Calculated properties

compound; system; method; remark; result
reaction RuCp2* + O* → Ru(cyclo[CCHCHCHCH])(Cp)* + OH* on Ru(0001); -; rev-vdW-DF2; this method puts whole depositions too far uphill; ΔE of reaction with adsorbates at infinite separation -1.73 eV
NH2/NH-terminated amorphous Si3N4 (4.3 NH2/nm², 4.3 NH/nm²); "reaction [C2H3O2]* + Hf(NEtMe)4 → NEtMe* + [C2H3O2]Hf(NEtMe)3 (Hf(NEtMe)4 = tetrakis(ethylmethylamido)hafnium) at a full inhibitor layer of acetic acid (bound by AcOH + NH2* → C2H3O2* + NH3; 4.3 per nm²), less one molecule per cell,, 1.16 nm² periodic slab model"; optB88-vdW//r2SCAN+rVV10; "not checked against measurements; its edge-sharing tetrahedra may be unusually reactive; one patch of a glass that a learned potential made; the slab has a lower form"; "adsorbed-product state energy with respect to the isolated reactants -1.93 eV; reaction energy from the separated reactants to the separated products -0.71 eV"
CCHCHCHC* + O* -> CCHCHCC* + OH* on Rh (211); -; optB88-vdW//rev-vdW-DF2; not checked against measurements; ΔE of reaction with adsorbates at infinite separation 0.38 eV
N(CH3)3* + O* -> CH3N(CH2)CH3* + OH* on W (110); -; rev-vdW-DF2; not checked against measurements; ΔE of reaction with adsorbates at infinite separation 0.44 eV
methyl-functionalized amorphous SiO2 (model of SiOCH) with 2.8 Si-CH3/nm² and 1.4 OH/nm²; "reaction O-[C3H9Si]* + SiH2(NEt2)2 → O-SiH2(NEt2)* + [C3H9Si]NEt2 (SiH2(NEt2)2 = bis(diethylamino)silane) at a full inhibitor layer of (dimethylamino)trimethylsilane (bound by SiMe3(NMe2) + H* → SiC3H9* + C2H7N; 0.7 per nm²), 1.45 nm² periodic slab model"; rev-vdW-DF2//r2SCAN+rVV10; "not checked against measurements; one patch of a glass that a learned potential made; the slab may have a lower form"; "adsorbed-product state energy with respect to the isolated reactants -0.48 eV; reaction energy from the separated reactants to the separated products 0.08 eV"
the reaction C2* → 2 C* on Al/Rh-terminated RhAl(110); -; optB88-vdW//rev-vdW-DF2; not checked against measurements; ΔE of reaction with adsorbates at infinite separation 1.87 eV
the reaction (CH3)3CNH2* → (CH3)3CNH* + H* on N-terminated ε-TaN(10-11); -; RPBE//rev-vdW-DF2; not checked against measurements; ΔE of reaction with adsorbates at infinite separation -0.76 eV
elementary step chain-C6* → CCCCC* + C* on CoSi2(111) (Si termination); chain-C6: a chain of bare carbon atoms; rev-vdW-DF2; "not checked against measurements; the surface itself rearranges"; ΔE of reaction with adsorbates at infinite separation 0.95 eV
SiCl2SiCl3* dissociation to SiCl3* + SiCl2* on NbSi2(10-12)-Si; -; RPBE//rev-vdW-DF2; not checked against measurements; ΔE of reaction with adsorbates at infinite separation -0.23 eV
reaction Al(CH3CH(CH2)CH3)2(Cp)* → Al(CH3CH(CH2)CH3)2* + (Cp)* on Al-terminated θ-CuAl2(001); -; rev-vdW-DF2; this method puts whole depositions too far uphill; ΔE of reaction with adsorbates at infinite separation -0.34 eV
reaction SiI* + H* → HI* + Si* on Ni/Si-terminated NiSi(010) (axes b < a < c); -; optB88-vdW//rev-vdW-DF2; not checked against measurements; ΔE of reaction with adsorbates at infinite separation 1.50 eV
AlN(0001) with three NH2 and one NH3 per four surface Al atoms; reaction N-H* + Ru(EtCp)(dmpd) → N-Ru(dmpd)* + EtCpH (Ru(EtCp)(dmpd) = (2,4-dimethylpentadienyl)(ethylcyclopentadienyl)ruthenium), 1.00 nm² periodic slab model; ωB97M-V//r2SCAN+rVV10; "not checked against measurements; the polar slab has an unscreened field"; "adsorbed-product state energy with respect to the isolated reactants 2.50 eV; reaction energy from the separated reactants to the separated products 3.85 eV; energy of the separated products relative to the separated reactants, with surface annealing 0.46 eV; energy required to desorb the gaseous product 1.34 eV"
bond scission of adsorbed HCO that gives CH* and O* on molybdenum (110); -; optB88-vdW//rev-vdW-DF2; not checked against measurements; ΔE of reaction with adsorbates at infinite separation -1.86 eV
the reaction Al(CH3)2ClI* → Al(CH3)ClI* + CH3* on Al-terminated Al3Ta(110); -; rev-vdW-DF2; this method puts whole depositions too far uphill; ΔE of reaction with adsorbates at infinite separation -0.42 eV
amorphous HfO2 with 6.7 OH per nm²; "reaction O-[C4H12NSi]* + Hf(OtBu)4 → O-Hf(OtBu)3* + [C4H12NSi]OtBu (Hf(OtBu)4 = tetrakis(tert-butoxo)hafnium) at a full inhibitor layer of bis(dimethylamino)dimethylsilane (bound by SiMe2(NMe2)2 + H* → SiC4H12N* + C2H7N; 1.7 per nm²), 1.19 nm² cell"; HSE06-D3(BJ)//r2SCAN+rVV10; "not checked against measurements; one patch of a glass that a learned potential made; the separated products may be too high"; reaction energy from the separated reactants to the separated products -0.51 eV
on Ir(211), the step Ir(cyclo-CCHCHCHCH)(CH2CHCHCH2)(a) → Ir(CH2CHCHCH2)(a) + cyclo-CCHCHCHCH(a); -; r2SCAN+rVV10//rev-vdW-DF2; this method puts whole depositions too far uphill; ΔE of reaction with adsorbates at infinite separation 0.00 eV
fragmentation Ti(CH2)(CH3)(a) → Ti(CH3)(a) + CH2(a) on (210)-oriented TiSi with silicon termination (axis convention b < c < a); -; rev-vdW-DF2; this method puts whole depositions too far uphill; ΔE of reaction with adsorbates at infinite separation 0.45 eV
dissociation of adsorbed cyclo[CH(SiCl3)CHCHCHCH] into adsorbed Cp and SiCl3 on Si-terminated IrSi(011) (lattice parameters b < a < c); -; RPBE//rev-vdW-DF2; not checked against measurements; ΔE of reaction with adsorbates at infinite separation -0.30 eV
reaction Ni(Me-amd)* + H* → Ni* + HMe-amd* on Ni-terminated δ-Ni2Si(100) (axes b < a < c); HMe-amd: N,N'-dimethylacetamidine, Me-amd: N,N'-dimethylacetamidinate; r2SCAN+rVV10//rev-vdW-DF2; this method puts whole depositions too far uphill; ΔE of reaction with adsorbates at infinite separation 0.15 eV
Si(111):Cl with one Cl per top Si; "etch step (*Si)SiCl3 → *SiCl + SiCl2(g) (SiCl2 leaving; once the site has reacted with 2 HCl), in-plane supercell area: 1.15 nm2"; HSE06-D3(BJ)//r2SCAN+rVV10 with a ωB97M-V cluster correction; "not checked against measurements; includes the strain of a crowded layer"; ΔE to the adsorbed final state, prior to desorption -0.14 eV
*MoO2Br2 + *SiCl3 → *MoO2Br + *SiBrCl3 on Si-terminated tetragonal-phase MoSi2(112); -; rev-vdW-DF2; "this method puts whole depositions too far uphill; the surface itself rearranges"; ΔE of reaction with adsorbates at infinite separation 0.46 eV
dissociation of Al(CH3CH(CH2)CH3)2Br* into Al(CH3CH(CH2)CH3)2* and Br* on Al/Sc-terminated Al3Sc(111); -; rev-vdW-DF2; this method puts whole depositions too far uphill; ΔE of reaction with adsorbates at infinite separation -0.17 eV
reaction Ti(C6H6)* → Ti(cyclo[CCHCHCHCHCH])* + H* on Al-terminated γ-TiAl(110); -; rev-vdW-DF2; this method puts whole depositions too far uphill; ΔE of reaction with adsorbates at infinite separation 0.39 eV
cleavage of hydrogen from surface-bound CH3C(C)CH3, with CH3C(C)CH2 and H both staying adsorbed, on TaSi2(10-12) terminated by silicon; -; r2SCAN+rVV10//rev-vdW-DF2; "not checked against measurements; the surface itself rearranges"; ΔE of reaction with adsorbates at infinite separation -0.38 eV
bare TiN(100); "reaction Ru(EtCp)2 → C14H17Ru* + H* (by C-H scission, on the surface's metal atoms; Ru(EtCp)2 = bis(ethylcyclopentadienyl)ruthenium) at a full inhibitor layer of trimethoxy(propyl)silane (bound by Si(nPr)(OMe)3 → SiC5H13O2* + CH3O*; 1.7 per nm²), less one molecule per cell,, 1.78 nm² cell"; rev-vdW-DF2//r2SCAN+rVV10; "not checked against measurements; its electronic state is in doubt; other bonds change too"; adsorbed-product state energy with respect to the isolated reactants 0.35 eV
the reaction SiBr3* → SiBr2* + Br* on Si-terminated tetragonal WSi2(112); -; RPBE//rev-vdW-DF2; not checked against measurements; ΔE of reaction with adsorbates at infinite separation -0.31 eV
the reaction Al(N(CH3)2)3Cl* → Al(N(CH3)2)3* + Cl* on Al-terminated Al3Ti(110); -; rev-vdW-DF2; this method puts whole depositions too far uphill; ΔE of reaction with adsorbates at infinite separation -0.14 eV
CuO(Me-amd)* → Cu(Me-amd)* + O* on Cu(111); Me-amd: N,N'-dimethylacetamidinate; r2SCAN+rVV10//rev-vdW-DF2; this method puts whole depositions too far uphill; ΔE of reaction with adsorbates at infinite separation 0.59 eV
bare WC(0001), ending in W; "reaction Hf(NMe2)4 → C8H23HfN4* + H* (by C-H scission; Hf(NMe2)4 = tetrakis(dimethylamido)hafnium), 0.88 nm² periodic slab model"; rev-vdW-DF2//r2SCAN+rVV10; not checked against measurements; adsorbed-product state energy with respect to the isolated reactants -4.96 eV
amorphous Nb2O5; reaction Nb-O + H2O → Nb-OH + H-O of one molecule with one Nb-O bond, at one 3.99 Å bond picked for a low transition state, with the attacked Nb bonded to 6 O, and the leaving O to 2 Nb at angles of 55° and 167° to the bond; rev-vdW-DF2 on r2SCAN+rVV10 geometries; "the same calculation in r2SCAN+rVV10 missed its lab check on reaction energies; a learned potential made the glass; other bonds change too; the search is unsure in glasses with a metal; the molecule splits at another bond first; the attacked bond doesn't fully break; counted from a lower form of the glass"; ΔE_r with respect to the isolated gas molecule and the empty glass host (exothermic if < 0) -0.81 eV
the reaction H2O* + O* → 2 OH* on Si-terminated Mo3Si(110); -; rev-vdW-DF2; not checked against measurements; ΔE of reaction with adsorbates at infinite separation -0.32 eV
the reaction Ni(CH2CHCH)* → Ni* + CH2CHCH* on Ni(111); -; rev-vdW-DF2; this method puts whole depositions too far uphill; ΔE of reaction with adsorbates at infinite separation 0.19 eV